DFT results

With DFT (PBEsol), we obtain for gallium at the aluminum position ($\mathrm{Ga_{Al}}$) in Heusler ScAu$_{2}$Al (1/8 substitution) a DOS near E$_{F}$ (about ±0.4 eV) of 0.408 states/eV per atom.
With hybrid DFT (HSE06), we obtain for cobalt at the nickel position ($\mathrm{Co_{Ni}}$) in Pd$_{2}$Ni$_{2}$GeSi (P4mm) (1/8 substitution) a DOS near E$_{F}$ (about ±0.4 eV) of 0.120 states/eV per atom.
Calculations on AgZn2MnS4 (I-42m) with AM05 yield a DOS near E$_{F}$ (about ±0.4 eV) of 0.294 states/eV per atom, a spin polarization near the Fermi level of 97.53 % and a highest spin magnetic moment among all atomic sites of 3.741 μB.
With DFT (PBEsol), we obtain for gadolinium at the yttrium position ($\mathrm{Gd_{Y}}$) (site 1 of 2) in YSi$_{3}$ (I4/mmm) (1/8 substitution) a DOS near E$_{F}$ (about ±0.4 eV) of 0.380 states/eV per atom, a spin polarization near the Fermi level of -3.58 %, a net magnetic moment of the simulation cell (spin only) of 6.689 μB and a highest spin magnetic moment among all atomic sites of 6.864 μB.
Calculations on phosphorus at the oxygen position ($\mathrm{P_{O}}$) in Zr$_{4}$C$_{3}$O (Cmmm) (1/4 substitution) with DFT (r2SCAN) yield a DOS near E$_{F}$ (about ±0.4 eV) of 0.237 states/eV per atom.
Calculations on Mg$_{2}$ZrPt$_{3}$ (P4/mmm) with hybrid DFT (HSE06) yield a DOS near E$_{F}$ (about ±0.4 eV) of 0.392 states/eV per atom.
Calculations on tin at the indium position ($\mathrm{Sn_{In}}$) in La$_{3}$RhIn$_{3}$Si$_{2}$ (P31m) (1/9 substitution) with DFT (PBEsol) yield a DOS near E$_{F}$ (about ±0.4 eV) of 0.465 states/eV per atom.
With AM05, we obtain for LuLi$_{2}$Ag$_{3}$ (P$\bar{3}$m1) a DOS near E$_{F}$ (about ±0.4 eV) of 0.485 states/eV per atom.
With DFT (r2SCAN), we obtain for a neutral palladium vacancy defect ($\mathrm{v_{Pd}}$) (13-fold site) in Zr$_{3}$Pd$_{2}$Zn (P4mm) (24-atom simulation cell) a DOS near E$_{F}$ (about ±0.4 eV) of 0.765 states/eV per atom.
Calculations on Y2Au2Zn3 (C2/m) with hybrid DFT (HSE06) yield a DOS near E$_{F}$ (about ±0.4 eV) of 0.443 states/eV per atom.
With TASK, we obtain for lead at the iridium position ($\mathrm{Pb_{Ir}}$) in Ti$_{3}$IrO (Cmcm) (1/6 substitution) a DOS near E$_{F}$ (about ±0.4 eV) of 0.629 states/eV per atom.
Calculations on Nb$_{2}$RhCo$_{2}$ (P4/mbm) with r2SCAN+rVV10 yield a DOS near E$_{F}$ (about ±0.4 eV) of 0.801 states/eV per atom.
Calculations on a neutral gold-on-platinum antisite defect ($\mathrm{Au_{Pt}}$) (next to 8 Pd and 4 Pt) in Pt$_{3}$Pd$_{4}$Au (C2/m) (32-atom simulation cell) with DFT (r2SCAN) yield a DOS near E$_{F}$ (about ±0.4 eV) of 1.409 states/eV per atom.
With hybrid DFT (HSE06), we obtain for a neutral hafnium vacancy defect ($\mathrm{v_{Hf}}$) (site 2 of 2) in Hf$_{5}$TiN$_{6}$ (R32) (48-atom simulation cell) a DOS near E$_{F}$ (about ±0.4 eV) of 0.218 states/eV per atom.
With hybrid DFT (HSE06), we obtain for In substituting for Sn in NiAs-type SnCu (P63/mmc) (6.25% In) a DOS near E$_{F}$ (about ±0.4 eV) of 0.244 states/eV per atom.
Calculations on the neutral boron interstitial ($\mathrm{B_{i}}$) in MgAu$_{2}$Sn (P4/mmm) (32-atom simulation cell) with DFT (r2SCAN) yield a DOS near E$_{F}$ (about ±0.4 eV) of 0.305 states/eV per atom.
Calculations on nickel at the palladium position ($\mathrm{Ni_{Pd}}$) in Hf$_{2}$PdCu$_{2}$ (P4/mbm) (1/6 substitution) with OFR2 yield a DOS near E$_{F}$ (about ±0.4 eV) of 0.767 states/eV per atom.
With DFT (r2SCAN), we obtain for Sc substituting for Nb in D022 NbAl3 (I4/mmm) (11.1% Sc) a DOS near E$_{F}$ (about ±0.4 eV) of 0.208 states/eV per atom.
Calculations on a neutral oxygen vacancy defect ($\mathrm{v_{O}}$) (6-fold site) in BaTi$_{4}$O$_{6}$ (P4/mmm) (33-atom simulation cell) with DFT (PBEsol) yield a DOS near E$_{F}$ (about ±0.4 eV) of 0.449 states/eV per atom.
Calculations on the neutral oxygen interstitial ($\mathrm{O_{i}}$) in CrPt$_{3}$ (I4/mmm) (32-atom simulation cell) with DFT (PBEsol) yield a DOS near E$_{F}$ (about ±0.4 eV) of 1.019 states/eV per atom, a spin polarization near the Fermi level of 0.92 %, a net magnetic moment of the simulation cell (spin only) of 0.182 μB and a highest spin magnetic moment among all atomic sites of 2.344 μB.
With SOGGA, we obtain for rhodium at the tantalum position ($\mathrm{Rh_{Ta}}$) in theta-TaN (P$\bar{6}$m2) (1/18 substitution) a DOS near E$_{F}$ (about ±0.4 eV) of 0.112 states/eV per atom.
With OFR2, we obtain for MoRu3Al2 (Cmmm) a DOS near E$_{F}$ (about ±0.4 eV) of 0.376 states/eV per atom.
Calculations on B2 RhIn with HISS yield a DOS near E$_{F}$ (about ±0.4 eV) of 0.379 states/eV per atom.
With HSE06+D3(BJ), we obtain for phosphorus at the selenium position ($\mathrm{P_{Se}}$) (2-fold site) in PtTeSe$_{4}$ (C2/m) (1/24 substitution) a DOS near E$_{F}$ (about ±0.4 eV) of 0.238 states/eV per atom.